* YSc2AlN4 (R-3m): DFT (PBEsol) shear modulus (Hill average) 133.6 GPa, Young's modulus (Hill average) 329.3 GPa, elastic constant C11 383.3 GPa, elastic constant C12 127.1 GPa, elastic constant C13 98.16 GPa, elastic constant C33 433.6 GPa